DFT results

1. Na2InNpSe4 in P2/m: r2SCAN+rVV10 ρ × λ (worst axis) 461 ×10⁻¹⁶ Ω m², current spin polarization 43 %
2. Ca9In4H in I4/m: r2SCAN meta-GGA ρ × λ (worst axis) 46.4 ×10⁻¹⁶ Ω m²
3. CaLa2YRh in P4/mmm: r2SCAN meta-GGA ρ × λ (worst axis) 19.2 ×10⁻¹⁶ Ω m²
4. Ni5ZnB2 in Immm: r2SCAN meta-GGA ρ × λ (worst axis) 22.8 ×10⁻¹⁶ Ω m²
5. Mg3Pd2Cu in Cmmm: r2SCAN meta-GGA ρ × λ (worst axis) 10.5 ×10⁻¹⁶ Ω m²
6. La8Zn2In in C2/m: r2SCAN meta-GGA ρ × λ (worst axis) 28.7 ×10⁻¹⁶ Ω m²
7. Ti6Ni5Zn in C2/m: r2SCAN meta-GGA ρ × λ (worst axis) 24.1 ×10⁻¹⁶ Ω m², current spin polarization -13 %
8. Ir2In3 in P-3m1: r2SCAN meta-GGA ρ × λ (worst axis) 17.5 ×10⁻¹⁶ Ω m²
9. Cu3SnS4 in I-42m: r2SCAN meta-GGA ρ × λ (worst axis) 22.4 ×10⁻¹⁶ Ω m²
10. YIrSi2 in Immm: r2SCAN meta-GGA ρ × λ (worst axis) 42.8 ×10⁻¹⁶ Ω m²
11. YMg2Al9 in R-3m: r2SCAN meta-GGA ρ × λ (worst axis) 12.0 ×10⁻¹⁶ Ω m²
12. LaAu3Ga3 in Pmmn: r2SCAN meta-GGA ρ × λ (worst axis) 21.8 ×10⁻¹⁶ Ω m²